crystal  symmetry  case  theory  remark  result
elementary step Ru(OH)* + * → RuO* + H* on Ru(10-15)  -  -  rev-vdW-DF2  this method missed its lab check  energy barrier for the surface reaction from the adsorbed initial state 1.02 eV
near-interface N_O in an a-HfO₂/a-InGaZn₄O₇ stack  -  depth in a-InGaZn₄O₇ = 2.7 Å, relative to interface 1  DFT-HSE06  one site in one model; includes a wider rearrangement of the stack; this method missed its lab check  Et − Ev (+3/+2), a-InGaZn₄O₇ 1.47 eV
clean InP(110) surface after uptake of 12.2 H atoms/nm²  -  removal of one surface atom as PH3(g), 1.47 nm² supercell  RPBE//r2SCAN+rVV10  not checked against measurements; a rebuilt layer, which a real surface needn't reach; an upper bound  ΔE_rem (minimum over sites found, any ligands supplied by the surface) -0.09 eV
the gas-phase reaction CoF2 → CoF + F  -  -  a collision-limit estimate on r2SCAN-D4//PBE0-D3(BJ)  not checked against measurements; the program warned about an electronic state  maximum possible log10 k∞ at 200 °C, k∞ in s⁻¹ -41.6; maximum possible log10 k∞ at 300 °C, k∞ in s⁻¹ -31.4; maximum possible log10 k∞ at 400 °C, k∞ in s⁻¹ -24.3
Au  Fm-3m  freestanding [111]-oriented nanowire, 0.77 nm in diameter,, 19 atoms in one repeat length  PBEsol on rescaled r2SCAN geometries  not checked against measurements; partly reconstructed from the ideal cut  excess energy with respect to bulk at 0 K 0.732 eV/atom; excess energy normalized by the nominal surface area at 0 K 1.32 J/m²
3C-SiC  F-43m  C-site Au, q = +3, without phonon-carrier scattering  PBEsol (partly with r2SCAN force constants) + T-matrix and Boltzmann transport  the same calculation in r2SCAN missed its lab check on dopants that give free carriers; the defect's scattering is probably a little low; from a small supercell, whose images affect the defect strongly  lattice thermal conductivity at room temperature for a defect concentration of 1 × 10¹⁷ cm⁻³ 480 W/m·K; lattice thermal conductivity at room temperature for a defect concentration of 1 × 10¹⁸ cm⁻³ 462 W/m·K; lattice thermal conductivity at room temperature for a defect concentration of 1 × 10¹⁹ cm⁻³ 366 W/m·K; 300 K lattice thermal conductivity at a defect density of 1E20 cm-3 151 W/m·K
Si dangling bond (Si₂Ge back-bonds) near the interface of HfO₂/SiO₂ with Si₀.₇₅Ge₀.₂₅(001) strained to the Si lattice  -  0.4 Å into the Si0.75Ge0.25 from interface 1, the upper (001) face of Si0.75Ge0.25 against SiO2, total charge 0, reaction: Si• + H2 → Si-H + H  DFT-r2SCAN  one path at one site in one model; the released atom ends up bonded, not free; a higher saddle may be missing; the same calculation in HSE06 missed its lab check  forward barrier height 1.40 eV
interstitial H in amorphous In-Ga-Zn oxide (In:Ga:Zn = 1:1:4)  -  mean over samples  DD-PBE0  a learned potential made the glass; the activation energy is too high, to judge by measurements  long-range Em from the lowest-energy site in the +1 charge state 1.30 eV